Calculated properties

- hydroxylated α-Al2O3(0001) surface (15.3 bridging OH nm⁻²), reaction O-H* + O-AlEt2* → (O)2AlEt* + C2H6 (later ligand exchange; following O-H* + AlEt3 → O-AlEt2* + C2H6; the grafted Al is bonded to one O and one OH of the surface), 1.37 nm² slab cell: transition-state theory on HSE06-D3(BJ)//r2SCAN+rVV10 (remark: r2SCAN+rVV10 missed its lab check on barriers) log10(k/s⁻¹) at 100 °C 3.9, log10(k/s⁻¹) at 200 °C 5.9, log10(k/s⁻¹) at 300 °C 7.1, log10(k/s⁻¹) at 400 °C 8.1
- amorphous HfO2 with 6.7 OH/nm², reaction O-H* + ZrCl4 → O-ZrCl3* + HCl (first ligand exchange), 1.19 nm² slab cell: transition-state theory on rev-vdW-DF2//r2SCAN+rVV10 (remark: r2SCAN+rVV10 missed its lab check on barriers; one patch of a glass that a learned potential made; the saddle may be that of another motion) log10 of the rate constant in s⁻¹ from the adsorbed state at 100 °C -0.4, log10 of the rate constant in s⁻¹ from the adsorbed state at 200 °C 2.6, log10 of the rate constant in s⁻¹ from the adsorbed state at 300 °C 4.6, log10 of the rate constant in s⁻¹ from the adsorbed state at 400 °C 5.9